beta-Si3N4 [P63/m], Al_Si, minimum-energy configuration at every charge state | DD-r2SCAN (remark: the supercell may bias an open shell's anisotropy; not checked against measurements) | P_min (q = 0), lowest principal value of the elastic dipole tensor Pij (P > 0 for expansion) 5.2 eV | middle principal value of the elastic dipole tensor Pij at q = 0 (positive = expands the crystal) 8.2 eV | maximum eigenvalue of the elastic dipole tensor Pij for q = 0 (positive = expansive) 11.5 eV
bimolecular gas-phase addition step SiH2Cl2 + MoO2Br2 → MoO(SiH2ClO)Br2Cl | ωB97X-D3(BJ) | silicon–chlorine distance across the broken bond in the product 4.81 Å | Mayer bond order of the broken Si-Cl bond in the product 0.00 | new Mo–Cl bond length in the product 2.27 Å | Mayer bond order between the newly bonded Mo and Cl atoms in the product 1.10 | new Si–O bond length in the product 1.66 Å | Mayer bond order between the newly bonded Si and O atoms in the product 1.01
cleavage of the Si–O bond by aqueous HF2⁻ in the Si(OH)3-OSiH3 cluster model of SiO2, no further explicit waters, etchant at 1 mol/L, associative path | DLPNO-CCSD(T)/CBS//B3LYP-D4 plus ωB97M-V/SMD solvation (remark: this method missed its lab check; with so few waters the separated reactants lie too high, so the etchant seems too reactive) | G_rel of the reactant complex (RC) at 25 °C, with the infinitely separated reactants set to zero -7.0 kJ/mol | ΔG‡(TS1) vs. separated reactants (Si–F formation, 25 °C) 25.0 kJ/mol | free energy ΔG of the reaction intermediate referenced to infinitely separated reactants (adduct, 25 °C) 10.5 kJ/mol | relative Gibbs energy of TS2 (Si-O cleavage and H transfer, 25 °C, separated reactants = 0) 28.8 kJ/mol | G_rel of the product complex (25 °C, reference: infinitely separated reactants) -19.6 kJ/mol
YPt2Sn [P63/mmc], r2SCAN structure | r2SCAN + SOC | average Fermi velocity 6.30 ×10⁵ m/s
the reaction HCl* + O* → OH* + Cl* on Si-terminated NbSi2(10-12) | harmonic transition-state theory on optB88-vdW//rev-vdW-DF2 (remark: the same calculation in rev-vdW-DF2 missed its lab check on barriers; the surface itself rearranges) | log10 of the forward rate constant in site⁻¹ s⁻¹ at 200 °C and unit coverages 10.7 | log10 of the forward rate constant in site⁻¹ s⁻¹ at 300 °C and unit coverages 10.8 | log10 of the forward rate constant in site⁻¹ s⁻¹ at 400 °C and unit coverages 10.9 | log10 of the reverse rate constant in s⁻¹ at 300 °C, per site at unit coverages 5.7
wurtzite GaN, Mo_i, spin state with total moment 0 μB for defect charge +4 and 1 μB for defect charge +3, metastable form of the defect at charge +3 | HSE06 | generalized coordinate change ΔQ, charge states +4/+3 3.01 amu^½ Å | largest atomic displacement between the +4 and +3 charge states 0.18 Å
hydroxylated monoclinic ZrO2(-111), with 4.5 bridging OH per nm², C atom (bonded to 3 H and C) of intact adsorbed EtOH, coverage 0.75 per nm² | PBEsol ΔSCF on r2SCAN+rVV10 geometries (remark: its lab check passed, but had no case like this; a bond of the surface opens) | C 1s core-level binding energy (CLBE, from the surface's pre-adsorption vacuum level, aligned to one measured peak) 290.08 eV
AlN(0001), with NH2 on three in four of the top Al atoms and NH3 on the rest, carrying the product of N-H* + Ru(EtCp)2 → N-Ru(EtCp)* + EtCpH, H2 adsorbed, supercell area of 1.00 nm² | r2SCAN+rVV10 (remark: the polar slab has an unscreened field; the precursor's own reaction is doubtful; the reference surface relaxed to a lower form) | Δμ per cell on adsorption (positive for positive end outward) -0.01 e Å | ΔE_ZPE of adsorption 0.05 eV | molar entropy of adsorption (harmonic) at 250 °C and 1 bar -65 J/(mol K)